{"formula": "α-quartz silicon dioxide", "case": "N–B defect pair (NO–BSi), charge 0, spin 1, about C1 symmetry, nucleus: O with 2 Si at 1.59 to 1.62 Å, 2.63 Å from the atom with the most spin", "xc": "r2SCAN on HSE06 geometries", "remark": "the ground state is unsure; HSE06, which gave the structure, may spread the hole too far", "electric quadrupole interaction constant eQV_zz/h of O-17 [MHz]": -4.94, "integrated spin magnetization in the atom's Voronoi volume [electrons]": 0.034}
{"formula": "corundum (aluminum oxide)", "case": "substitutional P on the Al site (PAl), charge +1, spin 1/2, about C3 symmetry, nucleus: O with 4 Al at 1.85 to 2.00 Å, 4.15 Å from the atom with the most spin, mean of 3 alike", "xc": "r2SCAN on HSE06 geometries", "remark": "this charge is never the stable one", "electric quadrupole interaction constant eQV_zz/h of O-17 [MHz]": 2.49, "integrated spin magnetization in the atom's Voronoi volume [electrons]": 0.004}
{"formula": "zircon-type hafnium orthosilicate", "case": "H–N defect pair (H_i–N_O), charge -1, spin 1/2, about C1 symmetry, nucleus: O with 1 Si at 1.61 Å and 2 Hf at 2.18 to 2.19 Å, 2.19 Å from the atom with the most spin", "xc": "PBEsol on HSE06 geometries", "remark": "this charge is never the stable one; not a gapped ground state in this method; the sign means little, as η is near 1", "electric quadrupole interaction constant eQV_zz/h of O-17 [MHz]": -2.45}
{"formula": "bixbyite indium(III) oxide", "sg": "Ia-3, #206", "case": "substitutional N on the O site (NO), charge +3, spin 1, about C1 symmetry, nucleus: O with 4 In at 2.15 to 2.25 Å, 2.86 Å from the atom with the most spin", "xc": "r2SCAN on HSE06 geometries", "electric quadrupole interaction constant eQV_zz/h of O-17 [MHz]": -1.21, "integrated spin magnetization in the atom's Voronoi volume [electrons]": 0.036}
{"formula": "cassiterite (stannic oxide)", "case": "substitutional Ga on the Sn site (GaSn), charge 0, spin 1/2, about C2v symmetry, nucleus: O with 2 Sn at 2.19 Å and 1 Ga at 2.20 Å, with the most spin", "xc": "r2SCAN on HSE06 geometries", "electric quadrupole interaction constant eQV_zz/h of O-17 [MHz]": -8.42, "integrated spin magnetization in the atom's Voronoi volume [electrons]": 0.686}
{"formula": "m-hafnia", "case": "substitutional C on the O site (CO), charge -1, spin 1/2, on the O site with 4 Hf at a mean 2.20 Å, about C1 symmetry, nucleus: O with 4 Hf at 2.12 to 2.29 Å, 2.68 Å from the atom with the most spin", "xc": "r2SCAN on HSE06 geometries", "remark": "this charge is never the stable one", "electric quadrupole interaction constant eQV_zz/h of O-17 [MHz]": -0.79, "integrated spin magnetization in the atom's Voronoi volume [electrons]": 0.037}
{"formula": "IGZO", "sg": "P2/m, #10", "case": "substitutional Fe on the Ga site (FeGa), Ga and Zn ordered in rows, charge +1, spin 2, about Cs symmetry, nucleus: O with 1 Fe at 1.81 Å and 3 In at 2.33 to 2.34 Å, 1.81 Å from the atom with the most spin", "xc": "r2SCAN on HSE06 geometries", "electric quadrupole interaction constant eQV_zz/h of O-17 [MHz]": -5.01, "integrated spin magnetization in the atom's Voronoi volume [electrons]": 0.050}
{"formula": "ordered Hf0.5Zr0.5O2", "sg": "Pc, #7", "case": "substitutional Cu on the Hf site (CuHf), polar orthorhombic phase, Hf and Zr in alternate (001) planes, charge +1, spin 2, about C1 symmetry, nucleus: O with 1 Cu at 2.04 Å, 1 Zr at 2.38 Å and 1 Hf at 2.39 Å, 2.04 Å from the atom with the most spin, mean of 2 alike", "xc": "r2SCAN on HSE06 geometries", "remark": "this charge is never the stable one; a lower, rearranged state exists", "electric quadrupole interaction constant eQV_zz/h of O-17 [MHz]": -11.7, "integrated spin magnetization in the atom's Voronoi volume [electrons]": 0.912}
{"formula": "rutile GeO2", "sg": "P42/mnm", "case": "N on O's site next to a vacancy of O, charge +2, spin 1/2, about C2v symmetry, nucleus: O with 3 Ge at 1.87 to 1.90 Å, 5.15 Å from the atom with the most spin, mean of 4 alike", "xc": "r2SCAN on HSE06 geometries", "electric quadrupole interaction constant eQV_zz/h of O-17 [MHz]": 7.85, "integrated spin magnetization in the atom's Voronoi volume [electrons]": 0.002}
{"formula": "wurtzite zinc(II) oxide", "case": "substitutional Ag on the Zn site (AgZn), charge 0, spin 1/2, about C3v symmetry, nucleus: O with 3 Zn at 1.93 to 1.95 Å and 1 Ag at 2.21 Å, 2.21 Å from the atom with the most spin, mean of 3 alike", "xc": "r2SCAN on HSE06 geometries", "electric quadrupole interaction constant eQV_zz/h of O-17 [MHz]": 1.24, "integrated spin magnetization in the atom's Voronoi volume [electrons]": 0.069}
{"formula": "m-zirconium dioxide", "case": "interstitial N (N_i), charge -2, spin 1/2, about C1 symmetry, nucleus: O with 3 Zr at 2.04 to 2.15 Å, 2.51 Å from the atom with the most spin", "xc": "r2SCAN on HSE06 geometries", "remark": "this charge is never the stable one; the sign means little, as η is near 1", "electric quadrupole interaction constant eQV_zz/h of O-17 [MHz]": -0.95}
{"formula": "anatase (titania)", "case": "substitutional Al on the Ti site (AlTi), charge +1, spin 1, about Cs symmetry, nucleus: O with 3 Ti at 1.91 to 2.00 Å, 2.73 Å from the atom with the most spin, mean of 2 alike", "xc": "r2SCAN on HSE06 geometries", "remark": "a lower, rearranged state exists; the sign means little, as η is near 1", "electric quadrupole interaction constant eQV_zz/h of O-17 [MHz]": -0.92}